Computed values

HfTaSe4 (P2/m), sheet, 1 layer
functional: DFT (LDA)
remark: doubtful: it includes the strain energy of another functional's geometry
ΔE_f: -0.98 eV per atom

rhombohedral Na3LiNb4O12 (R3, no. 146)
functional: DFT-PBE
remark: doubtful: it includes the strain energy of another functional's geometry
ΔE_f: -2.52 eV per atom